Task: estimate the RPBE//rev-vdW-DF2 result for cleavage of fluorine from surface-bound WOF4, with WOF3 and F both staying adsorbed, on tetragonal WSi2(112) terminated by silicon (remark: the saddle is mainly another motion than the bond's breaking).
Answer: activation barrier relative to the adsorbed reactant 0.45 eV and E_a,app (from the gas-phase reactant) 0.43 eV

Task: estimate the r²SCAN+rVV10 result for tetrakis(tert-butoxo)hafnium adsorbed on a full inhibitor layer of aniline (bound by aniline → C6H6N* + ½ H2; 5.4 per nm²), less one molecule per cell, on bare Cu(111) (1.48 nm² cell).
Answer: smallest separation between an O atom of the molecule and an H atom of an inhibitor 2.51 Å, h(Hf) of the precursor above the uppermost heavy atom of the unperturbed layer 3.9 Å and net Bader charge of the adsorbed molecule 0.00 e

Task: estimate the optB88-vdW//rev-vdW-DF2 result for the elementary step CH3NH2* + * → CH3* + NH2* on Si-terminated Mo3Si(110) (remark: the same calculation in rev-vdW-DF2 missed its lab check).
Answer: activation barrier relative to the adsorbed reactant 2.12 eV and E_a,app (from the gas-phase reactant) 0.82 eV

Task: estimate the r²SCAN+rVV10 result for the reaction F(g) → F(surface) on W(110) slab, initially bare, with F surface coverage of 7.1 atoms per square nanometre (simulation cell with a 0.85 nm² cross-section parallel to the surface) (remark: this method missed its lab check).
Answer: integral reaction energy at this coverage, averaged from zero coverage -5.08 eV

Q: What does ωB97M-V//ωB97X-D3(BJ) give for AlHCl2⁺ → H⁺ + AlCl2 in the gas phase (remark: not checked against measurements)?
A: The ΔE_diss(0 K) is 5.93 eV.

Q: What does r²SCAN on r²SCAN+rVV10 geometries give for a W atom (in C5O5W; bonded to 5 C, and to O of the surface) of reacted W(CO)6 (split into C5O5W (on Mo and O) and CO (on Mo)) on Mo(110) slab with a p(2×1) array of O adatoms in threefold-coordinated hollows (½ monolayer) (coverage 0.89 × 10¹⁴ cm⁻²) (remark: other products may be lower)?
A: The ground-state q_Bader(W) is 1.62 e, the Q_Bader of W (final state, incl. core-hole charge) is 1.37 e and the extra electrons in the adsorbate's Bader volumes with the core hole relative to the ground state (overestimate of charge transfer) is 0.74.

Q: What does CCSD(T)//ωB97X-D3(BJ) give for electron-impact cracking of Co(CO)(NO)(PH3) gas to Co(CO)(PH3)⁺ + NO + 2e⁻ (remark: not checked against measurements; a large triples correction)?
A: The thermodynamic threshold (T = 0 K) is 8.23 eV.

Task: estimate the r²SCAN on HSE06 geometries result for iron substituting for zinc in wurtzite zinc monoxide (space group P6_3mc) (q = +1, S = 5/2, approximately C_3v symmetry).
Answer: net spin magnetization summed over all Fe sites 4.08 electrons, net spin magnetization summed over all O sites 0.83 electrons and net spin magnetization summed over all Zn sites 0.09 electrons

Task: estimate the optB88-vdW//rev-vdW-DF2 result for SiCl3N(CH3)2 adsorbed on Si-terminated ZrSi2(021) (axes c < a < b) (remark: the same calculation in rev-vdW-DF2 missed its lab check on binding energies).
Answer: free energy of adsorption with harmonic vibrational contributions at 200 °C and 10 Pa 0.54 eV, free energy of adsorption with harmonic vibrational contributions at 300 °C and 10 Pa 0.81 eV and free energy of adsorption with harmonic vibrational contributions at 400 °C and 10 Pa 1.07 eV

Task: estimate the r²SCAN+rVV10 result for one HCl molecule in phosphosilicate glass with one P to eight Si (modelled as Si32P4O74) (at one cell's bottleneck, in a ring of 9 Si, 1 P and 10 O atoms, centred 2.14 Å from the nearest atom of the undisturbed glass, closest contact H to O 2.06 Å, at the transition state) (remark: the glass is a bond-switching model; for the intact gas, which may also react with the glass; a lower path may be missing).
Answer: harmonic wavenumber ν̃ of the highest-frequency guest mode in a rigid glass matrix 2880 cm^-1, guest harm. vib. freq. (2nd highest, glass fixed) 410 cm^-1, ω_harm of the guest (3rd highest mode, fixed host) 250 cm^-1, 4th highest harmonic frequency of the guest (host atoms fixed) 190 cm^-1 and 5th highest harmonic frequency of the guest (host atoms fixed) 110 cm^-1

Task: estimate the HSE06 ΔSCF on r²SCAN geometries result for the complex formed by carbon substituting for nitrogen and carbon substituting for silicon in β-trisilicon tetranitride (charge -3, on the N site with 3 Si at 1.73 to 1.74 Å, atom: C with 1 C at 1.37 Å and 2 Si at 1.81 to 1.82 Å, part of the defect) (remark: such values missed their lab check).
Answer: ΔE_B(C 1s) relative to C_Si (q = 0) -8.35 eV

Q: What does transition-state theory on r²SCAN+rVV10 give for HfCl4 adsorbed on a full inhibitor layer of trimethoxy(propyl)silane (bound by Si(nPr)(OMe)3 + H* → SiC5H13O2* + CH4O; 2.0 per nm²), less one molecule per cell, on a-TiO2 (4.1 OH/nm²) (1.46 nm² surface unit cell, gas-phase pressure of 10 Pa) (remark: not checked against measurements; one patch of a glass that a learned potential made; with estimated vibrations)?
A: The base-10 logarithm of the equilibrium fractional coverage of the intact adsorbate at 250 °C, without reactions is 0.0.

Q: What does transition-state theory on RPBE//r²SCAN+rVV10 give for the reaction SiH3CH3(g) → SiH2CH3* + H* (dissociative adsorption) at the two atoms of one dimer (bare Si and bare Si) on clean Si(001)-2×1, with one Sn atom just under the site (2.36 nm² cell) (remark: r2SCAN+rVV10 missed its lab check on barriers)?
A: The log10 r (r in s⁻¹ per free site), from the gas phase at 1 Torr and 400 °C is -0.8, the log10 r (r in s⁻¹ per free site), from the gas phase at 1 Torr and 600 °C is -0.1, the log10 r (r in s⁻¹ per free site), from the gas phase at 1 Torr and 800 °C is 0.3 and the log10 r (r in s⁻¹ per free site), from the gas phase at 1 Torr and 1000 °C is 0.6.

Task: estimate the ωB97M-V/C-PCM//B3LYP-D4 result for the aqueous cleavage of the Si-Si bond of SiH2-SiH2 in the ring SiH2(SiH2)3 (a cluster model of amorphous silicon) by F⁻ (with 3 extra explicit water molecules and 1 M etchant, via an associative route) (remark: this method missed its lab check).
Answer: Gibbs free energy of association of the separated reactants into the reactant complex at 25 °C 27.8 kJ/mol, free energy of the Si–F bond-forming transition state TS1 relative to the isolated reactants at 25 °C 46.6 kJ/mol, relative free energy ΔG of the adduct IM1 at 25 °C (separated reactants taken as zero) 32.7 kJ/mol, ΔG(TS2, Si–Si cleavage) vs. separated reactants at 25 °C 34.9 kJ/mol, ΔG(IM2) relative to isolated reactants (bond cleaved, new group on central atom, T = 25 °C) 19.6 kJ/mol and INT3 free energy at 25 °C referenced to infinitely separated reactants (after bond scission, with a new group on the reaction center) 20.6 kJ/mol

Task: estimate the ωB97M-V//ωB97X-D3(BJ) result for the gas-phase dissociation PbBr3⁺ (rearranged) → PbBr2 + Br⁺ (remark: not checked against measurements).
Answer: ΔE_diss(0 K) 4.10 eV

Q: What does HSE06 on r²SCAN+rVV10 geometries give for wurtzite AlN co-doped with Mg (16.7% of cation sites) and Ta (8.33% of cation sites) ((0001) film, in-plane biaxial strain -1%, a single quasi-random Al36Mg8Ta4N48 configuration) (remark: this method missed its lab check)?
A: The calculated bandgap (counting any defect levels) is 3.06 eV.

Q: What does DFT (LDA) give for polar Pca2₁ ZrO2 containing Ba on 3.12% of cation sites together with compensating O-site vacancies on 1.56% of O sites (coherent with the (111) plane of the polar phase at -2% biaxial strain, in its own most stable orientation, one SQS supercell (Zr31BaO63)) (remark: not checked against measurements)?
A: The film energy relative to the polar orthorhombic phase (Pca2_1) film is 0.0 meV per formula unit.

Q: What does DFT-r2SCAN give for cleavage along the (101) plane of MgF2 (magnesium difluoride) (space group P4_2/mnm) (structure type: rutile, bulk interlayer distance at the cut: 1.00 Å, termination: F on each side) (remark: on a k-mesh that may miss the band edges)?
A: The calculated band gap at a rigid opening of 0.15 Å is 8.00 eV, the calculated band gap at a rigid opening of 0.3 Å is 7.80 eV, the calculated band gap at a rigid opening of 0.41 Å is 7.63 eV, the calculated band gap at a rigid opening of 0.45 Å is 7.56 eV, the calculated band gap at a rigid opening of 0.6 Å is 7.32 eV and the calculated band gap at a rigid opening of 0.8 Å is 7.01 eV.

Q: What does DFT-HSE06 give for an O atom (bonded to 2 Zn at 1.92 to 2.04 Å and 1 In at 2.04 Å; 6.6 Å into the amorphous InGaZn4O7 from the interface) in a stack of amorphous Al2O3 on amorphous InGaZn4O7 (remark: one small model of the interface)?
A: The IAO-derived net atomic charge q(O) in the ground state is -1.19 e.

Task: estimate the r²SCAN with semicore states result for an O atom (bonded to 4 In at 2.10 to 2.32 Å) in amorphous In-Ga-Zn oxide (In:Ga:Zn = 3:1:2) (defect-free, quenched sample 7) (remark: such values missed their lab check; a learned potential made the glass; the sign means little, as η is near 1).
Answer: oxygen-17 quadrupolar coupling C_Q -1.78 MHz

Q: What does B2GP-PLYP-D3(BJ)//ωB97X-D3(BJ) give for gaseous CoMe(CO)3⁺ (doublet, cation of: tricarbonyl(methyl)cobalt)?
A: The E_elec(S = 3/2) − E_elec(S = 1/2) is 1.09 eV.

Q: What does ωB97M-V//ωB97X-D3(BJ) give for the product complex (PC) of SiCl(CH3)3(g) + Si(OH)(OSiH3)3(g) → Si(OH)(CH3)3(g) + SiCl(OSiH3)3(g) (singlet; second reactant: a molecular model of a lone silanol; surface modeled: silica) (remark: not checked against measurements)?
A: The enthalpy minus the summed enthalpies of the isolated reactants, all at 298 K is -4.4 kJ/mol.

Task: estimate the ωB97M-V//PBE0-D3(BJ) result for the gas-phase reaction ZnI2 + NH3 → ZnI(NH2) + HI (remark: not checked against measurements).
Answer: ΔrH(298 K) 128.4 kJ/mol, reaction Gibbs free energy at 298 K and 1 bar 123 kJ/mol, reaction Gibbs free energy at 500 K and 1 bar 117 kJ/mol and reaction Gibbs free energy at 700 K and 1 bar 111 kJ/mol

Q: What does PBEsol ΔSCF on r²SCAN+rVV10 geometries give for a surface Si atom (bonded to 2 Si and 4 Ti, and to Sn of the adsorbate; 0.1 Å below the adsorbate-free surface's top heavy atom) beside reacted Sn(NMe2)4 (split into C2H6NSn (on Si and Ti), 2 × C2H6N (on Ti) and C2H6N (on Si)) on clean (001) face of TiSi2 in the C54 structure (coverage 0.64 × 10¹⁴ cm⁻²) (remark: its lab check passed, but had no case like this; the thin slab distorts; the surface is metastable, as it has a lower form; other products may be lower)?
A: The Si 2p3/2 core-level binding energy relative to E_F (calibrated against one experimental peak) is 99.26 eV and the Si 2p3/2 relative binding energy (substrate line set to zero) is 0.10 eV.